According to DD-PBE0 on HSE06 geometries, B on Si's site next to interstitial H in alpha-quartz SiO2 in P3221 (charge +1, spin 1/2, about C1 symmetry, nucleus: B with 4 O at 1.37 to 1.60 Å, part of the defect, 1.48 Å from the atom with the most spin) (remark: HSE06, which gave the structure, may spread the hole too far) has an isotropic ¹¹B hyperfine coupling constant of -25.3 MHz, an axial part b of the boron-11 hyperfine tensor (where A∥ = a + 2b) of -2.66 MHz, a nuclear quadrupole coupling constant of ¹¹B of -1.78 MHz and a Voronoi spin population of the atom of -0.022 electrons.
At the DD-PBE0 on HSE06 geometries level, interstitial H in BN in F-43m (charge 0, spin 1/2, about C3v symmetry, nucleus: B with 4 N at 1.52 to 1.57 Å, 3.04 Å from the atom with the most spin, mean of 3 alike) shows an isotropic ¹¹B hyperfine coupling constant of -4.03 MHz, an axial part b of the boron-11 hyperfine tensor (where A∥ = a + 2b) of 1.05 MHz, a nuclear quadrupole coupling constant of ¹¹B of 0.25 MHz and a Voronoi spin population of the atom of 0.001 electrons.
At the DD-PBE0 on HSE06 geometries level, a B atom occupying a C lattice site in zinc-blende carborundum (3C polytype, charge 0, spin 1/2, about C1 symmetry, nucleus: B with 4 Si at 1.92 to 2.02 Å, part of the defect and with the most spin) shows an isotropic ¹¹B hyperfine coupling constant of 8.71 MHz, an axial part b of the boron-11 hyperfine tensor (where A∥ = a + 2b) of 21.7 MHz, a nuclear quadrupole coupling constant of ¹¹B of 2.12 MHz and a Voronoi spin population of the atom of 0.308 electrons.